Simulation summary

Crystal; Space group; Case; Theory; Remark; Result
HgSbTeI; Cm; -; PET-OMat-S (machine-learned potential); -; average volume per atom 38.6 Å³/atom
YTaCo4B4; No. 123; neutral Y-on-Co antisite defect, 40-atom supercell; r2SCAN; -; "mean outward relaxation of the nearest neighbours around the defect 0.380 Å; maximum host-atom displacement 0.614 Å"
Y2NiAs2; P63/mmc; -; r2SCAN; -; electronic DOS in a window of about ±0.2 eV centered on the Fermi energy 0.244 states/eV per atom
Tl2ZnSiTe4; I-42m; -; r2SCAN+SOC; -; calculated band gap 0.63 eV
Ga5Al2As5Sb2; No. 8; neutral Sb monovacancy (next to 4 Ga), 42-atom supercell; HSE06; -; "calculated occupied-unoccupied gap 0.000 eV; highest spin magnetic moment among all atomic sites 0.102 Bohr magnetons"
Co3Ni3In2; Amm2; neutral In vacancy (site 1 of 2), 32-atom cell; optPBE-vdW; -; "electronic DOS in a window of about ±0.4 eV centered on the Fermi energy 1.340 states/eV per atom; spin polarization near the Fermi level -62.93 %; net spin magnetic moment per cell 20.36 Bohr magnetons; highest spin magnetic moment among all atomic sites 1.578 Bohr magnetons"
Sr2Cu3NiAs4; No. 115; -; r2SCAN; -; electronic DOS in a window of about ±0.4 eV centered on the Fermi energy 0.416 states/eV per atom
majindeite (Mg2Mo3O8); -; Mo-site Sc, 1/6 substitution; vdW-DF2; doubtful: a label or description may not fit the structure that was computed; electronic DOS in a window of about ±0.4 eV centered on the Fermi energy 0.175 states/eV per atom
NiNb2S4TeSe; P-1; -; HISS+SOC; -; calculated band gap 0.00 eV
InAl3As3Sb; P3m1; neutral Sb-on-As antisite (next to 4 Al), 32-atom cell; HSE06; -; "calculated widest band gap in the vicinity of the Fermi level 1.161 eV; calculated occupied-unoccupied gap 1.161 eV"
K2NaYCl6; R-3; -; r2SCAN; doubtful; reciprocal of the direction-averaged inverse hole effective mass 1.314 m_0
Pd2InSb; No. 187; Sb-site Bi, 1/8 substitution; PBEsol; -; substitution energy 0.35 eV
Pt4Zn3Ga (100) surface; No. 139; film thickness 10.0 Å; r2SCAN; -; γ_surf 1.68 J m-2
Hf5TaRu6 (001) surface; No. 71; film thickness 6.8 Å; r2SCAN+SOC; doubtful: it includes the strain energy of another functional's geometry; γ_surf 2.39 J m-2
CrBr2 (001) surface; No. 136; film thickness 3.7 Å; r2SCAN+SOC; -; VBM depth below vacuum 5.72 eV
Al2CS (110) surface; No. 122; film thickness 7.1 Å; r2SCAN; -; VBM depth below vacuum 5.31 eV
tavorite LiFeSO4F; -; S-site Nb, 1/4 substitution; HISS; -; "calculated occupied-unoccupied gap 1.224 eV; net spin magnetic moment per cell 1 Bohr magnetons; highest spin magnetic moment among all atomic sites 4.216 Bohr magnetons"
chalcopyrite CuInTe2; -; In-site As, 1/8 substitution; r2SCAN; -; "lattice parameter along the a axis 6.242 Å; length of lattice vector c 12.44 Å; mean dopant-site bond length (CN = 4) 2.834 Å; change in average atomic volume 0.109 %"
Zn2GaNO2; No. 36; -; r2SCAN+D4; -; reciprocal of the direction-averaged inverse hole effective mass 0.666 m_0
Ca4In3; R-3; (11-20) surface, 14.5 Å film; HSE06; -; electronic DOS in a window of about ±0.2 eV centered on the Fermi energy 0.601 states/eV per atom
SrGa2Si2; P-3m1; (11-20) surface, 6.3 Å film; PBEsol; -; work function φ 3.87 eV
Hg2Ge2PAs3; C2; -; PBEsol+D3(BJ); doubtful: it includes the strain energy of another functional's geometry; enthalpy of formation 0.07 eV atom⁻¹
ordered CdSe0.25S0.75; No. 38; -; Stillinger-Weber (force field); -; "arithmetic mean of the Voigt and Reuss shear moduli 28.86 GPa; Hill Young's modulus EH 74.18 GPa; mixing energy relative to CdSe and CdS in the P42/mnm structure 3.414 meV/atom; ν (Hill average) 0.285; longitudinal wave velocity of the polycrystalline aggregate 4.547 km s⁻¹; shear sound speed (polycrystalline) 2.493 km s⁻¹"
SrWO4; No. 13; -; LDA; -; average volume per atom 13.3 Å³/atom